{"formula": "C occupying a lattice site of Si with additional H near the interface between a film of SiO2 and its Si(001) substrate", "case": "3.8 Å into the Si from interface 1", "xc": "DFT-HSE06", "remark": "one site in one model; not checked against measurements", "E(products) − E(reactants) for passivation by atom exchange with molecular H2, with εF at silicon midgap [eV]": 0.34}